polar o-ZrO2 with 12.5% of the cations replaced by Eu and 3.12% of the O sites left vacant as compensation, cell and ions relaxed to zero stress, single Zr28Eu4O62 SQS cell, single-domain state, 1 along the long axis, 3 along P measured from the fluorite phase
functional: DFT (PBEsol)
remark: not checked against measurements; a more distorted form of the stress-free polar phase is lower
e31: -0.08 C/m²
e32: -1.02 C/m²
e15: 0.04 C/m²
e24: 0.88 C/m²